{"formula": "cobaltous oxide", "sg": "P4_2/mmc", "xc": "GGA-PBEsol", "density of states within about 0.2 eV of the Fermi level [states/eV per atom]": 1.106, "mean Fermi velocity [10⁵ m/s]": 1.603, "spin polarisation near the Fermi level [%]": -68.01, "largest spin moment on one atom [μB]": 0.409, "experiment": "CoO (Fm-3m): ordered moment 3.8 μB (for Co, bulk)"}
{"formula": "TiWS3Te", "sg": "P3m1", "xc": "DFT-LDA", "density of states within about 0.2 eV of the Fermi level [states/eV per atom]": 0.698, "largest spin moment on one atom [μB]": 0.000}
{"formula": "ordered Sn0.125Ge0.875", "sg": "R3", "case": "(0001) in-plane biaxial strain of +1.2%", "xc": "SCAN", "density of states within about 0.2 eV of the Fermi level [states/eV per atom]": 0.243}
{"formula": "TiTa", "sg": "P-3m1", "xc": "GGA-PBE", "density of states within about 0.2 eV of the Fermi level [states/eV per atom]": 1.420, "mean Fermi velocity [10⁵ m/s]": 2.987}
{"formula": "Fe6GaBi", "sg": "P-6m2", "xc": "DFT-LDA", "density of states within about 0.2 eV of the Fermi level [states/eV per atom]": 0.934, "spin polarisation near the Fermi level [%]": -33.94, "largest spin moment on one atom [μB]": 2.014}
{"formula": "Li2FeCoP2", "sg": "P-4m2", "xc": "WC", "density of states within about 0.2 eV of the Fermi level [states/eV per atom]": 0.240}
{"formula": "Heusler Co2FeIn", "xc": "DFT-LDA", "remark": "doubtful", "density of states within about 0.2 eV of the Fermi level [states/eV per atom]": 0.400, "spin polarisation near the Fermi level [%]": 9.64}
{"formula": "NiFe", "sg": "Pm-3m", "xc": "r2SCAN meta-GGA", "density of states within about 0.2 eV of the Fermi level [states/eV per atom]": 1.316, "spin polarisation near the Fermi level [%]": -77.42, "largest spin moment on one atom [μB]": 3.131, "experiment": "Fe0.5Ni0.5 (alloy, Fm-3m): ordered moment 2.6 μB (for Fe, neutron diffraction and magnetometry)"}
{"formula": "PtIrNi2Si2", "sg": "P3m1", "xc": "GGA-PBE", "density of states within about 0.2 eV of the Fermi level [states/eV per atom]": 0.436}
{"formula": "MoReTe4", "sg": "Cm", "case": "-1.5% uniaxial strain along [010]", "xc": "DFT-LDA", "density of states within about 0.2 eV of the Fermi level [states/eV per atom]": 0.401}
{"formula": "ZrWGa6", "sg": "C2/m", "xc": "optB88-vdW", "density of states within about 0.2 eV of the Fermi level [states/eV per atom]": 0.359}
{"formula": "L12 Fe3Pt", "sg": "Pm-3m", "xc": "GGA-PBEsol", "density of states within about 0.2 eV of the Fermi level [states/eV per atom]": 1.159, "mean Fermi velocity [10⁵ m/s]": 3.153, "spin polarisation near the Fermi level [%]": -38.96, "largest spin moment on one atom [μB]": 2.585, "experiment": "ordered moment 2.7 μB (ordered fcc, for Fe)"}